[optB88-vdW on rev-vdW-DF2 geometries] pristine (0001) facet of Ru, ordered monolayer of the carboxylic acid C11H5F17O2 (R-COOH → RCOO* + ½ H2, R = 1H,1H,2H,2H-perfluorodecyl) (remark: this kind of calculation missed its lab check): molecular areal density of lowest energy per molecule (candidates 2.27, 2.65 and 3.17) = 3.17 molecules/nm²
[r²SCAN+rVV10 on rev-vdW-DF2 geometries] bare Cu(100), ordered monolayer of the thiol C6H6S (R-SH → RS* + ½ H2, R = phenyl) (remark: this kind of calculation missed its lab check; without the metal adatoms that real thiolates bind): molecular areal density of lowest energy per molecule (candidates 3.94, 4.51 and 5.26) = 3.94 molecules/nm²
[optB88-vdW on rev-vdW-DF2 geometries] HfO2(-111) (monoclinic, clean surface), ordered monolayer of the thiol C12H26S (R-SH → RS* + H*, R = dodecyl, H* on a surface anion) (remark: this kind of calculation missed its lab check; at one density or more, protons moved, so the layer isn't quite the equation's product): optimal packing density in terms of energy per molecule, comparing 2.29 and 4.58 = 2.29 molecules/nm²
[optB88-vdW on rev-vdW-DF2 geometries] adsorbate-free anatase TiO2(101), ordered monolayer of the phosphonic acid C11H25O3P (R-PO(OH)2 → RPO3H* + H*, R = undecyl, H* on a surface anion) (remark: this kind of calculation missed its lab check; at one density or more, protons moved, so the layer isn't quite the equation's product): molecular areal density of lowest energy per molecule (candidates 2.58, 3.45 and 5.17) = 2.58 molecules/nm²
[rev-vdW-DF2] clean (0001) facet of α-phase Al2O3, ordered monolayer of the amine C6H7N (R-NH2 → RNH2*, R = phenyl) (remark: this kind of calculation missed its lab check): molecular areal density of lowest energy per molecule (candidates 2.56, 3.41 and 5.11) = 2.56 molecules/nm²
[optB88-vdW on rev-vdW-DF2 geometries] pristine (110) facet of W, ordered monolayer of the alcohol C4H10O (R-OH → RO* + ½ H2, R = butyl) (remark: this kind of calculation missed its lab check): molecular areal density of lowest energy per molecule (candidates 3.54, 4.04 and 4.72) = 3.54 molecules/nm²
[r²SCAN+rVV10 on rev-vdW-DF2 geometries] pristine (0001) facet of Co, ordered monolayer of the phosphonic acid C4H11O3P (R-PO(OH)2 → RPO3* + H2, R = butyl) (remark: this kind of calculation missed its lab check): molecular areal density of lowest energy per molecule (candidates 3.17, 3.81 and 4.76) = 4.76 molecules/nm²
[r²SCAN+rVV10 on rev-vdW-DF2 geometries] bare Cu2O(111), ordered monolayer of the thiol C6HF5S (R-SH → RS* + H*, R = pentafluorophenyl, H* on a surface anion) (remark: this kind of calculation missed its lab check; a non-stoichiometric surface may be more stable; at one density or more, the molecules pull a cation off the surface, and may etch it; at one density or more, includes a rearrangement of the surface): optimal packing density in terms of energy per molecule, comparing 2.15 and 3.23 = 2.15 molecules/nm²
[r²SCAN+rVV10 on rev-vdW-DF2 geometries] pristine (110) facet of Ta, ordered monolayer of the thiol C6H6S (R-SH → RS* + ½ H2, R = phenyl) (remark: this kind of calculation missed its lab check; at one density or more, a packing with broken molecules is lower, so the layer may not last): molecular areal density of lowest energy per molecule (candidates 3.72, 4.35 and 5.21) = 3.72 molecules/nm²